SevenNet-0+D3(BJ) (machine-learned potential) gives ferroelectric LiNbO₃ (R3c, No. 161) a largest normal-mode wavenumber at the simulation cell's Brillouin-zone center of 847.4 cm-1. DFT-PBEsol gives the (100) surface of TaVN2 (Imm2) (5.8 Å film) (remark: doubtful: it includes the strain energy of another functional's geometry) a surface formation energy of 3.50 J/m2. PBE0@PBE gives a (11-20) slab of Al1 In2 Sb3 (P3m1, No. 156) (9.1 Å film) a calculated VBM–CBM gap of 1.91 eV. hybrid DFT (HSE06) gives Al3 Ga1 P1 Sb3 (Cm, No. 8) a calculated minimum direct band gap of 1.147 eV. DFT-PBEsol gives the (010) surface of PtPdSi2 (Pmc21) (6.1 Å film) (remark: doubtful: it includes the strain energy of another functional's geometry) a surface formation energy of 2.18 J/m2. PBE+D3(BJ) predicts that the point defect Hᵢ⁰ in Ga1 In1 S2 (P-6m2, No. 187) (32-atom cell, from the pure elements) has a formation enthalpy of 1.36 eV. SevenNet-0 (machine-learned potential) gives TaNb3N4 (C2) a cell volume per atom of 11.1 Å³ per atom. optB88-vdW gives a (100) slab of Al2 Co1 Ni1 (P2₁, No. 4) (4.6 Å film) a work function Φ of 4.53 eV. r²SCAN+rVV10 predicts that a freestanding sheet of 2H-WSSe (3 layers) (remark: doubtful) has an electron affinity (EA) of 5.44 eV. As measured, the (110) surface of Ga1 Sb1 (F-43m) has an ionisation energy of 4.76 eV (single crystal, (110) face, photoelectric threshold). hybrid DFT (HSE06) predicts that a (110) slab of Ga1 Sb1 (13.0 Å film) has an ionization energy of 4.85 eV. DFT-PBE gives a (010) slab of Ni1 Pt1 Si2 (Pmc2₁, No. 26) (5.9 Å film) a mean nearest-neighbour (NN) spacing of 2.323 Å, a film thickness (nucleus to nucleus) of 4.596 Å and a separation of the closest pair of atoms of 2.299 Å. DFT (r2SCAN) predicts that Al1 Ga1 In2 Sb4 (I-42m, No. 121) (remark: doubtful: it includes the strain energy of another functional's geometry) has a mixing enthalpy with respect to P-4m2 InAlSb₂ and P-4m2 InGaSb₂ of 0.978 meV per atom. DFT-PBEsol predicts that rocksalt PbTe (Fm-3m, No. 225) has a largest normal-mode wavenumber at the simulation cell's Brillouin-zone center of 81.34 cm-1. DFT (r2SCAN) gives Na1 Sb1 Se1 Te1 (P2/m, No. 10) a cell volume per atom of 29.0 Å³ per atom. DFT-PBEsol predicts that As4 In5 Sb1 (Cm, No. 8) has a lattice constant a of 14.48 Å, a length of lattice vector b of 4.371 Å, a lattice parameter c of 10.70 Å and a β (conventional cell) of 119.6 degrees. DFT (r2SCAN) gives a (10-10) slab of Pt1 Se1 Te1 (P-3m1, No. 164) (6.8 Å film) (remark: doubtful: it includes the strain energy of another functional's geometry) a surface formation energy of 0.40 J/m2. DFT-PBE predicts that the (010) surface of TiTaSi4 (P21/m) (3.6 Å film) has a surface formation energy of 1.56 J/m2. DFT (LDA) gives Si7 Sn1 (P3m1, No. 156) a DOS near E_F (about ±0.4 eV) of 0.087 states/eV per atom. WC predicts that the (110) surface of Ru2FeSn (Fm-3m) (8.7 Å film) has a work function Φ of 4.67 eV. DFT-PBE gives Ge1 Pt2 Si1 (P4mm, No. 99) a DOS near E_F (about ±0.2 eV) of 0.160 states/eV per atom and a Fermi velocity averaged over the Fermi surface of 7.844 10⁵ m/s. hybrid DFT (HSE06) gives Lu2 N3 Y1 (Immm, No. 71) a calculated VBM–CBM gap of 0.98 eV. optB86b-vdW gives a (001) slab of F2 Pb1 (P4₁2₁2, No. 92) (8.0 Å film) an electron affinity (EA) of 2.10 eV. AM05 gives the point defect V_Ni⁰ (site 2 of 2) in Co1 Ni3 Si8 (Pmmm, No. 47) (24-atom cell) a DOS near E_F (about ±0.4 eV) of 0.248 states/eV per atom. DFT-PBEsol predicts that the point defect V_Sn⁰ (8-fold site) in Ge1 O8 Si1 Sn2 (I-4, No. 82) (24-atom cell, from the pure elements) has a formation enthalpy of 11.21 eV.